Crystal	Space group	Method	Electrons per atom (filled shells, Ce 5d)	Band centre from the Fermi level (filled shells, Ce 5d) [eV]	Electrons per atom (filled shells, Ce 4f)	Band centre from the Fermi level (filled shells, Ce 4f) [eV]	Electrons per atom (filled shells, Rh 4d)	Band centre from the Fermi level (filled shells, Rh 4d) [eV]
Ce4Rh4Si3	C2/c	r²SCAN	2.2	-2.62	1.1	-0.53	8.3	-2.91